Relaxed structures from a DFT study of these cases:
- a regular Si-Si bond with added 2 H near the interface of SiO2 on Si0.75Ge0.25(001) strained to Si
- a regular Si-Si bond near the interface of SiO2 on Si0.75Ge0.25(001) strained to Si

They can include metastable forms and reference structures, such as a clean host or a free molecule. Learned potentials proposed many of the starting structures, and made any amorphous part.

A periodic cell (Ge20H8O69Si113, charge +2), relaxed in r2SCAN:
210
Lattice="10.8886 0 0 0 10.8886 0 0.5327 0.1803 30.2467" pbc="T T T"
O 2.848 8.219 0.159
O 8.346 2.736 0.254
Si 4.411 4.11 0.596
Si 1.698 7.121 0.594
Si 3.968 9.34 0.626
Si 1.292 1.264 0.654
Si 7.276 1.577 0.741
Si 9.168 9.092 0.738
Si 7.467 7.384 0.755
Si 9.454 3.793 0.871
Si 2.848 5.429 1.834
Si 2.845 0.064 1.949
Si 5.607 8.222 1.94
Si 5.688 2.772 2.024
Si 8.325 5.541 1.979
Si 0.122 8.213 1.963
Si 8.328 10.864 2.074
Si 0.082 2.6 2.159
Si 4.226 6.797 3.245
Si 4.231 1.423 3.304
Si 1.524 4.086 3.289
Si 1.492 9.58 3.322
Si 6.994 4.165 3.374
Si 9.719 6.826 3.365
Si 6.882 9.577 3.388
Si 9.641 1.295 3.506
Si 2.895 8.205 4.635
Si 2.904 2.791 4.688
Ge 0.167 5.433 4.734
Ge 5.553 5.476 4.733
Si 8.326 8.22 4.694
Ge 5.535 0.053 4.764
Si 8.33 2.788 4.755
Ge 0.158 10.847 4.834
Ge 1.557 1.432 6.131
Ge 6.951 1.446 6.148
Si 4.208 4.112 6.136
Si 9.68 4.101 6.149
Ge 1.553 6.867 6.099
Ge 6.97 6.874 6.119
Si 4.184 9.536 6.114
Si 9.633 9.514 6.172
Si 0.149 2.769 7.518
Si 5.577 2.8 7.528
Si 2.887 5.488 7.512
Si 8.333 5.483 7.503
Si 0.145 8.197 7.507
Si 5.577 8.238 7.499
Si 2.898 10.92 7.52
Si 8.317 10.931 7.52
Si 1.505 9.574 8.848
Si 4.241 1.426 8.876
Si 9.664 1.424 8.875
Si 1.523 4.115 8.855
Si 6.972 4.135 8.869
Si 4.225 6.881 8.862
Si 9.669 6.863 8.864
Si 6.945 9.584 8.868
Si 2.893 2.787 10.23
Ge 5.593 5.502 10.243
Ge 11.019 5.463 10.231
Si 2.883 8.263 10.224
Si 8.329 8.253 10.219
Ge 5.607 0.07 10.292
Si 8.333 2.799 10.253
Ge 11.026 10.927 10.254
Si 4.229 4.124 11.621
Ge 1.529 6.871 11.6
Ge 6.982 6.909 11.644
Si 4.182 9.623 11.649
Si 9.649 9.577 11.645
Ge 1.548 1.426 11.654
Ge 7.013 1.46 11.736
Si 9.656 4.134 11.657
Si 11.084 2.835 12.998
Si 2.92 5.513 12.975
Si 8.321 5.505 13.033
Si 10.985 8.187 12.959
Si 5.587 8.315 12.975
Si 2.883 0.077 13.108
Si 5.536 2.809 13.06
Si 8.422 10.938 13.133
Si 1.566 4.186 14.337
Si 4.216 6.974 14.289
Si 1.472 9.481 14.306
Si 9.692 1.619 14.416
Si 6.89 4.207 14.364
Si 9.653 6.888 14.384
Si 6.882 9.664 14.386
Si 4.2 1.489 14.498
Si 8.237 2.871 15.708
Ge 11.083 5.547 15.724
Ge 5.532 5.606 15.711
Si 2.836 8.197 15.727
Si 8.231 8.244 15.682
O 10.721 1.105 15.832
Si 2.884 2.925 15.848
Ge 5.595 0.14 15.887
Si 0.349 10.34 16.119
O 1.907 2.17 16.973
Si 9.87 3.951 16.957
Ge 6.693 7.195 17.05
Si 4.036 4.514 17.132
Si 1.756 6.63 17.13
Si 4.052 9.658 17.071
H 1.391 10.536 17.144
Si 7.298 1.272 17.151
Si 0.311 2.104 17.222
Si 9.28 9.638 17.19
O 8.375 10.972 17.535
O 2.882 5.562 17.682
H 3.224 10.567 17.911
H 9.508 4.286 18.335
O 4.946 3.965 18.36
O 0.953 7.294 18.376
O 6.878 2.151 18.46
O 10.868 1.254 18.555
Si 5.399 8.522 18.57
O 9.676 8.857 18.564
Si 6.274 3.492 19.17
O 7.379 4.694 19.246
Si 10.531 7.652 19.259
O 9.57 6.347 19.384
O 6.062 9.78 19.389
H 7.269 7.171 19.662
O 4.771 7.492 19.658
Si 8.086 5.991 19.964
Si 10.855 1.292 20.2
O 0.743 2.643 20.591
O 5.815 3.103 20.647
O 9.32 1.303 20.736
O 11.049 8.182 20.683
O 0.665 10.823 20.779
O 4.674 0.711 20.876
Si 5.714 10.363 20.889
O 3.254 2.874 21.237
Si 4.689 7.586 21.295
Si 4.706 2.235 21.455
O 1.665 4.966 21.514
O 7.066 10.942 21.506
O 8.191 5.809 21.557
Si 10.947 9.532 21.58
Si 1.759 3.337 21.653
O 3.167 7.222 21.667
O 5.076 9.111 21.703
Si 8.597 0.356 21.855
O 9.379 9.828 21.858
O 5.718 6.551 21.975
Si 2.371 6.068 22.477
Si 7.032 5.924 22.694
O 5.183 2.286 22.996
O 0.795 9.256 22.982
O 1.31 2.804 23.105
O 6.772 4.427 23.206
O 8.666 1.069 23.289
O 3.481 5.244 23.322
O 1.328 6.742 23.499
H 1.604 3.233 23.916
O 7.499 6.904 23.883
Si 5.998 3.26 24.009
Si 0.621 8.073 24.089
O 9.952 7.735 24.313
Si 8.062 1.139 24.786
O 7.019 2.37 24.876
Si 3.778 5.047 24.892
O 4.977 3.985 25.02
Si 8.619 7.185 25.024
O 7.3 10.63 25.119
O 2.444 4.349 25.49
O 4.13 6.476 25.546
O 1.273 8.539 25.477
O 9.297 1.431 25.783
O 8.898 5.768 25.768
O 5.52 8.739 25.949
H 2.77 10.529 25.956
O 8.075 8.296 26.077
Si 6.954 9.468 26.199
O 0.733 2.646 26.434
Si 4.567 7.606 26.629
Si 2.111 9.379 26.585
Si 1.986 3.578 26.836
Si 10.132 2.206 26.922
O 3.242 8.358 27.185
O 9.36 3.586 27.308
Si 9.033 5.179 27.269
O 3.196 2.683 27.414
O 5.407 4.155 27.654
O 1.103 9.929 27.736
O 6.941 10.189 27.655
O 5.383 6.83 27.803
O 1.655 4.72 27.918
O 5.379 1.457 27.965
O 10.234 6.027 27.974
O 10.333 1.144 28.134
O 7.653 5.444 28.056
Si 4.6 2.854 28.191
Si 6.073 5.466 28.343
Si 6.172 0.254 28.708
Si 0.625 5.544 28.836
Si 11.044 10.72 28.78
O 9.944 9.695 29.402
O 1.437 6.77 29.505
O 5.129 10.223 29.54
H 7.717 7.343 29.567
O 7.248 0.962 29.683
O 4.375 3.169 29.777
H 2.321 2.38 29.886
O 10.958 4.52 29.942
O 5.822 5.365 29.952
O 0.993 0.287 30.09

A periodic cell (Ge20H8O69Si113, charge +2), relaxed in r2SCAN:
210
Lattice="10.8886 0 0 0 10.8886 0 0.5327 0.1803 30.2467" pbc="T T T"
O 8.354 2.723 0.249
O 2.849 8.208 0.158
Si 4.435 4.134 0.609
Si 1.692 7.114 0.599
Si 3.967 9.329 0.634
Si 1.312 1.282 0.694
Si 7.279 1.574 0.752
Si 9.468 3.788 0.843
Si 7.485 7.388 0.764
Si 9.174 9.115 0.755
Si 2.854 5.43 1.844
Si 5.615 8.217 1.947
Si 2.857 0.054 1.969
Si 5.711 2.787 2.036
Si 8.352 5.537 1.974
Si 0.132 8.218 1.97
Si 8.326 10.867 2.099
Si 0.08 2.611 2.171
Si 4.249 1.423 3.316
Si 1.537 4.081 3.308
Si 4.24 6.791 3.264
Si 1.506 9.571 3.347
Si 7.027 4.163 3.394
Si 9.735 6.822 3.375
Si 6.888 9.566 3.409
Si 9.651 1.295 3.528
Si 2.916 2.779 4.705
Ge 5.571 5.463 4.749
Si 2.91 8.193 4.658
Si 8.337 8.206 4.711
Ge 5.544 0.044 4.782
Si 8.346 2.78 4.782
Ge 0.18 5.427 4.751
Ge 0.169 10.841 4.851
Ge 1.571 6.852 6.125
Ge 6.987 6.858 6.149
Si 4.2 9.524 6.143
Ge 1.576 1.416 6.16
Ge 6.965 1.429 6.173
Si 4.225 4.095 6.158
Si 9.701 4.088 6.178
Si 9.647 9.498 6.192
Si 0.168 2.751 7.549
Si 2.903 5.467 7.537
Si 8.352 5.461 7.535
Si 0.157 8.178 7.529
Si 5.592 8.221 7.53
Si 8.328 10.909 7.545
Si 5.588 2.776 7.552
Si 2.912 10.901 7.551
Si 4.261 1.403 8.915
Si 9.68 1.397 8.904
Si 1.545 4.093 8.894
Si 6.99 4.101 8.898
Si 9.692 6.838 8.901
Si 4.241 6.855 8.895
Si 1.521 9.543 8.879
Si 6.964 9.56 8.91
Si 2.915 2.765 10.272
Si 8.347 2.762 10.289
Ge 11.043 5.44 10.276
Ge 5.612 5.467 10.27
Si 2.892 8.229 10.259
Si 8.346 8.218 10.258
Ge 5.621 10.934 10.336
Ge 11.035 10.892 10.281
Ge 1.558 1.392 11.68
Si 4.261 4.096 11.668
Si 9.666 4.106 11.691
Ge 1.559 6.831 11.666
Ge 7.002 6.86 11.684
Si 9.671 9.539 11.686
Si 4.198 9.581 11.683
Ge 7.041 1.426 11.794
Si 11.092 2.8 13.023
Si 2.975 5.486 13.043
Si 10.989 8.142 13.015
Si 5.595 8.262 12.998
Si 5.573 2.793 13.121
Si 8.335 5.456 13.093
Si 2.887 10.923 13.128
Si 8.432 10.874 13.189
Si 9.706 1.572 14.445
Si 1.592 4.137 14.36
Si 4.299 6.919 14.386
Si 1.495 9.429 14.35
Si 6.919 9.54 14.438
Si 4.216 1.44 14.505
Si 6.91 4.185 14.475
Si 9.652 6.846 14.458
Ge 11.124 5.508 15.747
Si 8.284 2.825 15.785
Si 8.192 8.127 15.805
Si 2.868 8.153 15.773
O 10.761 1.054 15.856
Si 2.916 2.872 15.858
Ge 5.629 5.642 15.872
Ge 5.607 10.948 15.861
Si 0.357 10.287 16.153
O 1.972 2.092 17.006
Si 9.958 3.899 16.993
Si 7.289 1.172 17.13
Si 4.066 4.471 17.135
Si 4.065 9.634 17.125
Si 0.372 2.051 17.223
Si 1.791 6.578 17.168
Si 9.287 9.562 17.204
H 1.371 10.46 17.212
Ge 6.952 6.979 17.498
O 2.912 5.504 17.727
O 8.278 10.819 17.659
H 3.259 10.544 17.983
O 4.955 3.862 18.36
H 9.709 4.183 18.408
O 0.997 7.246 18.425
O 6.751 1.898 18.498
Si 5.39 8.4 18.539
O 10.862 1.218 18.556
O 9.702 8.808 18.596
Si 6.264 3.316 19.138
H 6.881 10.227 19.112
O 7.507 4.362 19.171
O 9.576 6.274 19.315
Si 10.544 7.58 19.266
Si 7.986 5.903 19.442
O 6.111 9.781 19.525
O 4.783 7.534 19.769
Si 10.827 1.241 20.193
O 0.694 2.588 20.634
O 5.798 3.058 20.639
O 9.281 1.235 20.721
O 11.008 8.094 20.718
O 0.628 10.759 20.747
O 4.618 0.754 21.008
O 7.656 6.259 20.988
Si 5.638 10.42 21.089
O 3.207 2.936 21.232
Si 4.534 7.621 21.381
Si 4.655 2.321 21.501
O 1.535 4.957 21.54
O 2.999 7.241 21.646
Si 10.925 9.474 21.569
O 7.043 10.925 21.611
Si 1.694 3.332 21.676
O 4.922 9.164 21.759
Si 8.612 0.318 21.894
O 9.354 9.775 21.858
O 5.474 6.647 22.23
Si 2.25 6.065 22.492
Si 6.966 6.061 22.456
O 6.923 4.499 22.88
O 5.152 2.469 23.025
O 0.813 9.264 22.958
O 1.302 2.777 23.135
O 8.73 1.036 23.31
O 3.377 5.245 23.307
O 1.246 6.742 23.545
O 7.674 6.929 23.612
H 1.68 3.157 23.936
Si 6.133 3.467 23.869
Si 0.63 8.13 24.114
O 9.963 7.863 24.37
O 7.135 2.547 24.726
Si 8.063 1.22 24.778
O 5.244 4.359 24.871
Si 3.831 5.134 24.853
Si 8.593 7.242 24.921
O 7.185 10.78 25.122
O 2.657 4.23 25.505
O 3.995 6.598 25.501
O 1.336 8.622 25.457
O 8.836 5.849 25.719
O 9.283 1.459 25.798
O 7.939 8.354 25.902
O 5.421 8.832 25.923
H 2.79 10.611 26.024
Si 6.867 9.549 26.149
O 0.741 2.689 26.392
Si 4.503 7.671 26.615
Si 2.109 9.456 26.618
Si 2.016 3.579 26.841
Si 10.141 2.262 26.908
O 9.36 3.65 27.233
Si 8.999 5.237 27.217
O 3.211 8.421 27.243
O 3.135 2.648 27.535
O 5.321 4.16 27.624
O 6.921 10.195 27.636
O 5.35 6.838 27.723
O 1.051 9.983 27.724
O 1.628 4.794 27.819
O 10.197 6.068 27.949
O 5.38 1.462 27.967
O 7.601 5.446 27.989
O 10.341 1.223 28.139
Si 4.581 2.842 28.23
Si 6.022 5.473 28.293
Si 6.169 0.254 28.717
Si 0.599 5.56 28.798
Si 11.03 10.787 28.794
O 9.932 9.767 29.424
O 1.414 6.758 29.513
O 5.127 10.216 29.543
H 7.735 7.334 29.576
O 7.248 0.954 29.69
O 4.427 3.153 29.816
O 10.941 4.486 29.865
O 5.79 5.389 29.904
H 2.366 2.424 29.967
O 1.016 0.34 30.077

A periodic cell (Ge20H8O69Si113, charge +2), relaxed in r2SCAN:
210
Lattice="10.8886 0 0 0 10.8886 0 0.5327 0.1803 30.2467" pbc="T T T"
O 2.817 8.211 0.143
O 8.349 2.716 0.238
Si 4.403 4.121 0.618
Si 1.658 7.117 0.551
Si 3.939 9.337 0.584
Si 1.274 1.281 0.681
Si 7.259 1.584 0.728
Si 7.446 7.371 0.687
Si 9.13 9.104 0.669
Si 9.47 3.791 0.788
Si 2.81 5.425 1.82
Si 2.828 0.044 1.94
Si 8.318 5.528 1.913
Si 0.079 8.212 1.922
Si 5.586 8.202 1.888
Si 5.681 2.768 2.033
Si 8.298 10.842 2.052
Si 0.076 2.634 2.15
Si 4.206 6.782 3.194
Si 4.22 1.393 3.28
Si 1.511 4.085 3.286
Si 7.008 4.149 3.335
Si 9.696 6.8 3.317
Si 1.468 9.549 3.278
Si 6.855 9.542 3.35
Si 9.627 1.279 3.443
Si 2.865 8.161 4.609
Si 2.875 2.746 4.674
Si 8.311 2.743 4.729
Ge 0.132 5.408 4.722
Ge 5.532 5.444 4.682
Si 8.286 8.166 4.668
Ge 5.508 10.895 4.746
Ge 0.12 10.807 4.787
Ge 1.515 1.37 6.084
Ge 6.936 1.386 6.11
Si 9.663 4.036 6.117
Si 4.203 4.067 6.081
Ge 1.534 6.82 6.071
Ge 6.932 6.807 6.085
Si 4.153 9.479 6.078
Si 9.611 9.457 6.115
Si 5.549 2.739 7.491
Si 11.005 2.689 7.507
Si 2.871 5.422 7.482
Si 8.287 5.389 7.472
Si 10.995 8.133 7.479
Si 5.525 8.155 7.478
Si 2.834 10.841 7.482
Si 8.293 10.852 7.488
Si 4.185 1.353 8.781
Si 1.519 4.035 8.804
Si 9.632 6.76 8.795
Si 1.462 9.486 8.828
Si 6.922 9.48 8.805
Si 9.642 1.316 8.853
Si 6.948 4.035 8.852
Si 4.187 6.795 8.857
Si 2.873 2.697 10.195
Si 8.29 2.66 10.247
Ge 5.569 5.405 10.246
Ge 10.986 5.365 10.17
Si 8.284 8.114 10.168
Si 2.804 8.153 10.234
Ge 5.523 10.855 10.162
Ge 10.985 10.815 10.278
Ge 1.545 1.338 11.617
Ge 6.893 1.282 11.627
Si 4.205 4.012 11.602
Si 9.678 3.996 11.584
Ge 1.431 6.747 11.605
Ge 6.974 6.79 11.648
Si 9.586 9.4 11.605
Si 4.155 9.539 11.56
Si 2.844 5.375 12.946
Si 5.513 8.225 12.911
Si 5.53 2.668 13.025
Si 11.049 2.691 12.992
Si 8.367 5.334 12.985
Si 10.88 8.037 13.032
Si 8.207 10.699 12.988
Si 2.893 10.87 13.055
Si 9.606 1.254 14.149
Si 4.179 6.83 14.183
Si 1.472 9.402 14.213
Si 6.975 3.993 14.292
Si 1.548 4.048 14.361
Si 6.831 9.399 14.449
Si 4.229 1.365 14.491
Si 9.565 6.665 14.513
Si 10.779 10.581 15.407
Ge 5.863 5.744 15.463
Si 8.388 2.611 15.604
Si 2.83 8.13 15.628
Si 7.594 7.466 15.666
Ge 11.106 5.372 15.849
Si 3.076 2.964 15.852
H 9.803 9.552 15.854
Ge 5.618 10.901 15.914
O 0.638 0.444 16.626
Si 10.079 3.529 16.928
Si 4.352 4.679 16.984
Si 3.966 9.588 17.041
Si 1.863 6.594 17.112
Si 7.348 1.215 17.155
O 2.268 2.369 17.175
Si 0.742 1.835 17.441
O 3.13 5.633 17.523
O 8.447 10.983 17.643
H 2.972 10.508 17.657
Ge 7.332 7.797 18.004
H 9.571 3.898 18.263
O 5.157 4.118 18.265
O 6.922 2.175 18.405
O 10.209 8.99 18.429
O 1.271 7.228 18.486
Si 8.688 9.618 18.53
Si 5.29 8.712 18.724
O 0.443 1.391 18.945
Si 6.424 3.558 19.103
O 7.609 4.68 19.168
O 9.795 6.443 19.307
Si 10.825 7.719 19.26
Si 8.191 6.168 19.539
O 5.743 10.088 19.523
O 4.669 7.687 19.833
H 8.471 9.973 19.92
Si 11.005 1.359 20.514
O 5.902 3.22 20.578
O 11.184 8.252 20.745
O 9.404 1.259 20.818
O 0.696 2.734 21.081
O 7.957 6.411 21.127
Si 5.638 10.544 21.084
O 0.792 10.891 21.111
O 4.684 0.94 21.21
O 3.324 3.155 21.221
Si 4.772 2.525 21.509
Si 4.593 7.777 21.458
O 7.104 10.939 21.616
O 1.633 5.087 21.744
Si 11.046 9.536 21.738
Si 8.655 0.325 21.928
Si 1.872 3.472 21.885
O 3.084 7.391 21.87
O 4.997 9.29 21.894
O 9.471 9.813 22.043
O 5.604 6.732 22.149
Si 7.096 6.221 22.489
Si 2.39 6.172 22.669
O 5.258 2.754 23.034
O 7.105 4.669 22.964
O 0.901 9.217 23.127
O 8.739 1.094 23.335
O 1.735 2.889 23.379
O 3.567 5.339 23.408
O 7.674 7.127 23.696
O 1.42 6.746 23.817
Si 6.28 3.644 23.915
H 2.231 3.282 24.104
Si 0.714 8.116 24.29
O 10.056 7.791 24.514
Si 8.083 1.282 24.784
O 7.216 2.649 24.776
O 5.44 4.526 24.986
Si 3.981 5.201 24.95
Si 8.615 7.312 24.994
O 7.176 10.864 25.157
O 2.838 4.219 25.568
O 4.007 6.645 25.656
O 1.341 8.659 25.66
O 9.306 1.454 25.829
O 8.722 5.883 25.772
O 8.035 8.463 25.984
O 5.488 8.853 25.953
H 2.837 10.674 26.073
Si 6.913 9.614 26.158
O 0.761 2.731 26.363
Si 4.569 7.739 26.702
Si 2.188 9.529 26.718
Si 2.034 3.606 26.823
Si 10.171 2.289 26.89
O 9.384 3.67 27.236
Si 8.958 5.236 27.231
O 3.318 8.532 27.358
O 3.072 2.651 27.611
O 5.229 4.217 27.679
O 6.931 10.242 27.66
O 1.605 4.849 27.756
O 5.419 6.904 27.819
O 1.184 10.079 27.87
O 5.356 1.507 27.956
O 10.143 6.094 27.967
O 7.585 5.362 28.07
O 10.39 1.281 28.156
Si 4.533 2.864 28.249
Si 6.008 5.489 28.338
Si 6.138 0.292 28.692
Si 0.574 5.577 28.747
Si 11.019 10.83 28.821
O 9.895 9.769 29.351
O 1.387 6.776 29.472
H 7.689 7.321 29.504
O 5.087 10.255 29.516
O 7.206 0.986 29.684
O 10.96 4.486 29.831
H 2.314 2.332 29.869
O 4.392 3.131 29.851
O 5.77 5.386 29.956
O 0.845 0.344 30.222

A periodic cell (Ge20H8O69Si113, charge +1, net moment 1 μB), relaxed in r2SCAN:
210
Lattice="10.8886 0 0 0 10.8886 0 0.5327 0.1803 30.2467" pbc="T T T"
O 2.819 8.208 0.126
O 8.346 2.716 0.222
Si 4.405 4.12 0.621
Si 1.66 7.115 0.552
Si 3.939 9.334 0.582
Si 1.278 1.286 0.685
Si 7.259 1.584 0.729
Si 7.45 7.375 0.688
Si 9.134 9.104 0.673
Si 9.465 3.789 0.787
Si 2.809 5.423 1.809
Si 2.83 0.042 1.931
Si 8.321 5.527 1.905
Si 0.084 8.209 1.914
Si 5.586 8.203 1.88
Si 5.685 2.767 2.026
Si 8.297 10.843 2.042
Si 0.068 2.632 2.144
Si 4.207 6.779 3.191
Si 4.221 1.393 3.276
Si 1.51 4.082 3.279
Si 7.011 4.149 3.335
Si 9.698 6.798 3.312
Si 1.469 9.548 3.277
Si 6.854 9.542 3.345
Si 9.625 1.274 3.444
Si 2.866 8.16 4.593
Si 2.876 2.746 4.659
Si 8.312 2.741 4.717
Ge 0.132 5.406 4.711
Ge 5.531 5.439 4.671
Si 8.287 8.165 4.652
Ge 5.507 10.892 4.735
Ge 0.121 10.806 4.776
Ge 1.517 1.371 6.076
Ge 6.936 1.387 6.103
Si 9.661 4.034 6.11
Si 4.2 4.065 6.075
Ge 1.535 6.821 6.062
Ge 6.933 6.808 6.075
Si 4.151 9.477 6.07
Si 9.609 9.455 6.106
Si 5.547 2.737 7.474
Si 11.006 2.688 7.49
Si 2.87 5.421 7.464
Si 8.286 5.388 7.453
Si 10.993 8.132 7.461
Si 5.526 8.154 7.46
Si 2.832 10.84 7.463
Si 8.292 10.85 7.47
Si 9.64 1.315 8.839
Si 4.183 1.351 8.769
Si 1.515 4.036 8.792
Si 6.946 4.035 8.838
Si 4.186 6.795 8.844
Si 9.63 6.758 8.782
Si 1.459 9.486 8.814
Si 6.92 9.481 8.793
Ge 10.983 5.363 10.149
Si 8.284 8.115 10.146
Ge 5.521 10.853 10.141
Si 2.871 2.696 10.17
Si 8.289 2.659 10.222
Ge 5.566 5.404 10.223
Si 2.801 8.153 10.208
Ge 10.983 10.814 10.254
Si 4.151 9.539 11.543
Ge 1.542 1.34 11.6
Ge 6.892 1.281 11.608
Si 4.201 4.011 11.583
Si 9.673 3.994 11.565
Ge 1.427 6.75 11.586
Ge 6.972 6.792 11.628
Si 9.584 9.401 11.589
Si 2.841 5.376 12.916
Si 5.51 8.224 12.882
Si 5.527 2.667 12.995
Si 11.044 2.69 12.965
Si 8.362 5.333 12.957
Si 10.879 8.04 13.008
Si 8.205 10.701 12.964
Si 2.89 10.869 13.029
Si 9.606 1.252 14.133
Si 4.176 6.828 14.158
Si 1.464 9.409 14.199
Si 1.545 4.048 14.333
Si 6.969 3.993 14.268
Si 6.826 9.397 14.424
Si 4.227 1.365 14.466
Si 9.56 6.665 14.486
Ge 5.857 5.741 15.437
Si 10.774 10.582 15.393
Si 8.379 2.609 15.575
Si 7.588 7.462 15.633
Si 2.826 8.125 15.598
Si 3.069 2.959 15.816
Ge 11.1 5.371 15.816
H 9.792 9.55 15.828
Ge 5.613 10.898 15.886
O 0.606 0.427 16.643
Si 10.072 3.529 16.898
Si 4.342 4.676 16.95
Si 3.961 9.582 17.015
Si 7.34 1.214 17.127
O 2.261 2.358 17.14
Si 1.855 6.589 17.078
Si 0.734 1.838 17.417
O 3.12 5.628 17.499
H 2.97 10.499 17.64
O 8.438 10.986 17.633
Ge 7.325 7.795 17.972
H 9.566 3.9 18.234
O 5.142 4.116 18.242
O 6.912 2.174 18.382
O 10.2 8.99 18.416
O 1.262 7.223 18.458
Si 8.676 9.615 18.506
Si 5.285 8.706 18.696
O 0.457 1.431 18.94
Si 6.41 3.556 19.073
O 7.594 4.68 19.151
Si 10.819 7.712 19.232
O 9.786 6.438 19.287
Si 8.18 6.17 19.511
O 5.735 10.08 19.505
O 4.67 7.681 19.816
H 8.457 9.962 19.9
Si 11 1.356 20.498
O 5.888 3.219 20.551
O 11.182 8.238 20.722
O 9.398 1.248 20.796
O 0.679 2.717 21.113
O 7.951 6.411 21.105
Si 5.631 10.536 21.063
O 0.784 10.879 21.08
O 4.681 0.934 21.193
O 3.312 3.141 21.212
Si 4.59 7.771 21.437
Si 4.767 2.52 21.487
O 7.096 10.929 21.602
O 1.627 5.074 21.747
Si 11.04 9.524 21.709
Si 8.65 0.312 21.905
Si 1.868 3.459 21.892
O 3.083 7.378 21.851
O 4.986 9.286 21.877
O 9.466 9.8 22.018
O 5.604 6.733 22.139
Si 7.097 6.22 22.47
Si 2.39 6.164 22.66
O 7.104 4.668 22.944
O 5.258 2.751 23.011
O 0.897 9.212 23.099
O 8.74 1.077 23.315
O 1.752 2.882 23.39
O 3.568 5.335 23.4
O 7.682 7.121 23.678
O 1.421 6.747 23.805
Si 6.281 3.639 23.893
H 2.241 3.287 24.113
Si 0.716 8.119 24.272
O 10.058 7.795 24.503
O 7.221 2.643 24.747
Si 8.089 1.277 24.765
Si 3.985 5.198 24.943
O 5.442 4.516 24.968
Si 8.617 7.31 24.981
O 7.182 10.862 25.146
O 2.84 4.223 25.564
O 4.02 6.644 25.64
O 1.351 8.672 25.632
O 9.316 1.458 25.802
O 8.727 5.883 25.759
O 5.489 8.855 25.948
O 8.033 8.461 25.968
H 2.848 10.675 26.073
Si 6.914 9.615 26.154
O 0.765 2.733 26.357
Si 4.572 7.737 26.695
Si 2.189 9.53 26.709
Si 2.039 3.607 26.823
Si 10.174 2.287 26.878
O 9.381 3.666 27.215
Si 8.962 5.234 27.22
O 3.314 8.524 27.342
O 3.08 2.649 27.601
O 5.234 4.215 27.666
O 6.935 10.244 27.651
O 1.61 4.848 27.754
O 5.422 6.9 27.808
O 1.175 10.076 27.849
O 5.359 1.503 27.946
O 10.151 6.089 27.948
O 10.385 1.272 28.135
O 7.587 5.363 28.053
Si 4.541 2.862 28.245
Si 6.011 5.485 28.335
Si 6.14 0.29 28.692
Si 0.575 5.574 28.748
Si 11.019 10.828 28.814
O 9.9 9.769 29.348
O 1.385 6.775 29.468
H 7.697 7.326 29.502
O 5.088 10.248 29.504
O 7.207 0.986 29.677
O 4.401 3.131 29.842
O 10.951 4.479 29.818
H 2.321 2.347 29.881
O 5.774 5.382 29.947
O 0.86 0.353 30.198
